[RPBE//rev-vdW-DF2] Pt(CH3)(CO)/Pt(111) (remark: the same calculation in rev-vdW-DF2 missed its lab check): formation energy referenced to solid Pt and gas-phase CH4, H2O and H2 = 2.56 eV
[scalar-relativistic r²SCAN] neutral Mo atom interacting with a second neutral Mo atom in vacuum, lowest electronic state found, classical scattering by the repulsive part of the potential, by centre-of-mass energy (remark: not checked against measurements): σm at 100 eV = 4.35 Å², σm at 300 eV = 2.96 Å², σm at 1000 eV = 1.74 Å², σm at 3000 eV = 0.917 Å²
[DFT-r2SCAN] SnO2 (P42/mnm) with Ce on 6.25% of the Sn sites (1.7×10²¹ cm⁻³), periodic array of neutral dopants, at the undoped r2SCAN lattice, no spin-orbit coupling (remark: the same calculation in HSE06 missed its lab check): calculated ΔEg on doping (host-like band edges) = 0.387 eV
[rev-vdW-DF2] NEt3 adsorbed on bare RuO2(110), coverage 0.85 per nm², intact: shortest N_ads–Ru_surf bond distance = 2.40 Å
[ωB97M-V/SMD//B3LYP-D4] neutral Si–N hydrolysis of Si(NH2)2F-NHSiH3 (Si3N4 cluster model) in water, 6 further explicit waters, in pure water, associative path (remark: this method missed its lab check): electronic energy of the third intermediate (an adduct) with respect to the isolated reactants = -98.9 kJ mol⁻¹, electronic energy of the fourth transition state (hydrogen transfer) relative to the isolated reactants = -38.6 kJ mol⁻¹, electronic energy ΔE of the fourth reaction intermediate (adduct) referenced to infinitely separated reactants = -45.7 kJ mol⁻¹, electronic energy of the fifth transition state relative to the separated reactants (H transfer) = -45.4 kJ/mol, electronic energy change from the separated reactants to the fifth intermediate (an adduct) = -62.1 kJ mol⁻¹, electronic energy of the sixth transition state relative to the separated reactants (Si-N breaks) = -38.1 kJ/mol
[r²SCAN + Landauer transport] interstitial C at the Σ5 (210)[001] symmetric tilt grain boundary in L12 Al3Sc, 2.68 solute atoms per nm² (remark: this method missed its lab check on pure metals' clean boundaries): solute-induced increase in specific grain boundary resistance = 0.9 fΩ m², area-normalized resistance = 2.44 fΩ m², average reflection probability R = 58.4 %, specific Landauer conductance (per unit area) = 0.2396 ×10¹⁵ S/m²
[r²SCAN+rVV10] a-SiO2 with a free-OH surface coverage of 1.4 groups/nm², etch step (*O)3SiF + HF(g) + HF(g) → (*O)2SiF2 + *OH + HF(g) (HF breaking the Si-O back bond, with a second HF as the proton's relay), at the Si that starts bonded to F at 1.58, O at 1.62, O at 1.64 and O at 1.66 Å, whose 1.66 Å bond breaks, 1.45 nm² cell (remark: one patch of a glass that a learned potential made; one site of one small amorphous model; the surface is metastable, as it has a lower form; charges from the smooth valence density): Bader charge of the reacting Si atom at the transition state = 3.24 e, Bader charge of the reacting O atom at the transition state = -1.54 e
[ωB97M-V//ωB97X-D3(BJ)] gaseous CCl3CH2 (remark: not checked against measurements): adiabatic electron affinity for forming the anion as weakly bound fragments = 3.48 eV
[DFT-r2SCAN] a-InGaZnO (In:Ga:Zn = 4:2:3), O atom (bonded to 3 In and 1 Zn; 3.98 Å from the defect) at interstitial H (charge -1; as a hydroxyl; nearest metals Zn at 2.6 Å, In at 2.6 Å, In at 2.7 Å, Ga at 2.8 Å and Ga at 3.1 Å) (remark: not checked against measurements; a learned potential made the glass; it may ionize in a larger cell; metals trap two of the electrons, and in HSE06 such forms are almost never as stable as charge +1; without the cell's charged background, about 0.2 eV higher per unit of positive charge; with the core hole its sign may differ): O 1s binding energy shift without final-state effects, relative to the O average in the defect-free film = 0.17 eV, ΔEB(O 1s, initial state) with respect to the same site in the defect-free cell = 0.02 eV
[LAK on r²SCAN geometries] low-density a-InGaZnO4 model with ρ = 5.24 g·cm⁻³, Zn atom (bonded to 4 O at 1.87 to 2.24 Å), defect-free, quenched sample 1 (remark: such values missed their lab check; a learned potential made the glass): C_Q(⁶⁷Zn) = 30.3 MHz
[rev-vdW-DF2//r²SCAN+rVV10] otherwise hydrogen-covered silicon (001)-(2×1) surface with SB steps in the rebonded configuration, reaction SiH2Cl2(g) → SiH2Cl* + Cl* (dissociative adsorption) at two neighbouring rebonded atoms at a step's foot (bare Ge and bare Ge), 4.73 nm² cell (remark: not checked against measurements): adsorption energy before reaction (negative if bound) = -0.61 eV, E(product) − E(separated reactants) = -1.80 eV
[B2GP-PLYP-D3(BJ)//ωB97X-D3(BJ)] the gas-phase dissociation BCl2(NMe3) → BCl2 + NMe3 (remark: not checked against measurements): bond dissociation energy D_0 = 1.45 eV
[rev-vdW-DF2] reaction Cu(dmap)* → Cu* + dmap* on Cu(111), dmap: 1-dimethylamino-2-propoxide (remark: this method puts whole depositions too far uphill): surface reaction energy ΔE, each adsorbate in its own cell = 0.28 eV
[scalar-relativistic r²SCAN] isolated Ne⁰–Pb⁰ atom pair, lowest electronic state found, classical scattering by the repulsive part of the potential, Ne striking Pb at rest, by laboratory energy (remark: not checked against measurements): nuclear stopping cross-section εn at an incident energy of 110 eV = 67.2 eV Å², nuclear stopping cross-section εn at an incident energy of 329 eV = 122 eV Å², nuclear stopping cross-section εn at an incident energy of 1097 eV = 206 eV Å², nuclear stopping cross-section εn at an incident energy of 3292 eV = 305 eV Å²
[DD-PBE0] interstitial O2 in amorphous InGaZnO_x (In:Ga:Zn = 2:3:1), mean over sites beside voids (remark: a learned potential made the glass; not checked against measurements, and a related check on crystals missed): effective electron correlation energy (U) = -0.12 eV
[HSE06 on r²SCAN geometries] amorphous In-Ga-Zn oxide (In:Ga:Zn = 2:1:2), O atom (bonded to 2 In, 1 Ga and 1 Zn at 1.99 to 2.29 Å), defect-free, quenched sample 1 (remark: such values missed their lab check; a learned potential made the glass): ¹⁷O quadrupole coupling constant (C_Q) = 1.68 MHz